DFT results

PBE+D3(BJ) predicts that rhombohedral AlInO3 (R3m, no. 160) has a lattice parameter along the a axis of 3.257 Å and a c-axis length of 18.05 Å. SevenNet-0 (machine-learned potential) gives AgCuAl2 (R3m) a lowest zone-center optical phonon frequency (negative if imaginary) of 73.05 cm-1. DFT-LDA gives GeSi3O8 (Immm) a formation energy from the elements of -2.79 eV per atom. DFT (PBE) predicts that C49-titanium disilicide (remark: doubtful: it includes the strain energy of another functional's geometry) has a formation energy from the elements of -0.55 eV per atom. As measured, TiSi2 (orthorhombic, Fddd) has a formation enthalpy of -42.9 kcal/mol, or -0.62 eV/atom. PBE+D3(BJ) predicts that a neutral S antisite on the Hf site (SHf) (next to 6 Se) in trigonal ordered HfS0.5Se1.5 (P3m1, no. 156) (24-atom cell, from the pure elements) has a defect formation energy of 5.27 eV. DFT (PBE) gives cubic Ca2LiMg (Fm-3m, no. 225) a N(E) within ~0.4 eV of EF of 0.921 states/eV per atom. DFT (PBE) gives the hcp zinc(0001) surface (P63/mmc, no. 194) (7.4 Å film) a work function Φ of 4.34 eV. In the lab, it shows a work function of 4.26 eV ((0001) face, photoelectric). HSEsol predicts that a neutral O vacancy (site 2 of 6) in Pb3SnTi2O9 (P1) (45-atom cell) has a calculated max. energy gap near EF of 3.063 eV and a calculated gap between the highest occupied and lowest unoccupied levels of 3.063 eV. DFT (PBE) gives tetragonal ordered Mg0.8Cd0.2Ag (P4/mmm, no. 123) a lattice parameter along the a axis of 3.363 Å, a c-axis length of 16.53 Å, a density of 6.654 g cm⁻³, an average nearest-neighbor distance of 2.884 Å and a minimum interatomic distance of 2.863 Å. PET-OMat-S (machine-learned potential) gives rhombohedral CGePbSi (R3m, no. 160) a bulk elastic modulus of 71 GPa. DFT (PBE) gives the rhombohedral FNiV(11-20) surface (R3m, no. 160) (6.6 Å film) a surface formation energy of 1.24 J m⁻². DFT-LDA predicts that the hexagonal Hf3Sb(0001) surface (P63/mmc, no. 194) (5.2 Å film) has a calculated bandgap of 0.00 eV. rev-vdW-DF2 predicts that a neutral Ti vacancy defect (VTi) in orthorhombic Al6TaTi (Cmmm, no. 65) (32-atom cell, from the pure elements) (remark: doubtful: it includes the strain energy of another functional's geometry) has a defect formation energy of 2.14 eV. r2SCAN meta-GGA gives monoclinic AsRe2S7Sn2 (Cm, no. 8) (middle pair) a N(E) within ~0.4 eV of EF of 0.247 states/eV per atom. DFT (PBE) predicts that rhombohedral Al2C3Ga2 (R-3m, no. 166) has a lattice parameter along the a axis of 3.366 Å, a c-axis length of 26.18 Å, a density of 4.452 g cm⁻³, an average nearest-neighbor distance of 1.991 Å and a minimum interatomic distance of 1.950 Å. DFT (PBEsol) gives a neutral Se antisite on the S site (SeS) in hexagonal SSe2Y2 (P-6m2, no. 187) (under -1% of biaxial strain in the (0001) plane (on the ordered crystal's own axes), 35-atom cell) a mean outward relaxation of the nearest neighbours around the defect of 0.093 Å and a largest displacement of a host atom of 0.138 Å. DFT (PBE) predicts that the tetragonal As2LaRh2(100) surface (P4/nmm, no. 129) (6.5 Å film) has a N(E) within ~0.2 eV of EF of 0.702 states/eV per atom. PET-OMat-S (machine-learned potential) gives a neutral Sn interstitial in CoSn2 (I4/mcm) (24-atom cell, Sn-rich) a defect formation energy of 4.72 eV. rVV10 gives the cubic thorium dodecaboride(001) surface (Fm-3m, no. 225) (7.6 Å film) a N(E) within ~0.2 eV of EF of 0.418 states/eV per atom. DFT (PBEsol) gives substitutional S on the As site (SAs) in rhombohedral ordered AlP0.5As0.5 (R3m, no. 160) (1 in 7) a calculated max. energy gap near EF of 1.415 eV and a calculated gap between the highest occupied and lowest unoccupied levels of 0.000 eV. HSE06@PBE gives the (100) surface plane of cassiterite (tin dioxide) (7.2 Å film) an EA of 6.33 eV. Experiment gives SnO2 (P42/mnm) an electron affinity of 4.8 eV. DFT (PBE) predicts that the tetragonal AsIn3P2(110) surface (P4mm, no. 99) (5.6 Å film) has a surface formation energy of 0.29 J m⁻². DFT (PBE) predicts that MgZn2Cd3O6 (P3m1) (remark: doubtful: the gap is so narrow that the bands may be inverted) has an electron effective mass of 0.08 m₀. PET-OMAD-S (machine-learned potential) gives a neutral P antisite on the C site (PC) in trigonal C2Mo3P4Ti3 (P-3m1, no. 164) (48-atom cell, from the pure elements) a defect formation energy of -0.80 eV. DFT (PBE) predicts that the (001) surface of WGeSi (Cmcm) (11.6 Å film) has a work function Φ of 4.37 eV. DFT (PBEsol) predicts that the (100) surface of In2BP2As (I-4m2) (7.6 Å film) has a work function Φ of 4.59 eV. DFT-LDA predicts that orthorhombic CoNiSi2 (Pmc21, no. 26) (remark: doubtful: it includes the strain energy of another functional's geometry) has a formation energy from the elements of -0.64 eV per atom. rev-vdW-DF2 gives orthorhombic bismuth selenobromide (Pnma, no. 62) (remark: doubtful: it relaxed to a cell whose proportions differ from the given one's by over 8%) an electron effective mass of 0.30 m₀. r2SCAN meta-GGA gives monoclinic ordered Zn0.5Cd0.5S0.5Se0.25Te0.25 (Pm, no. 6) an average distance between Zn and its 4 nearest neighbours of 2.465 Å. r2SCAN meta-GGA predicts that TiNbC2 (R-3m) has a N(E) within ~0.2 eV of EF of 0.303 states/eV per atom and an average electron speed at the Fermi level of 6.501 10⁵ m/s. DFT (PBE) predicts that BaNaCuO2 (C2/c) has a formation energy from the elements of -1.54 eV per atom. DFT (PBE) predicts that substitutional Hg on the Au site (HgAu) in trigonal AgAuPd2Sn2 (P-3m1, no. 164) (1 in 6) has a N(E) within ~0.4 eV of EF of 0.300 states/eV per atom.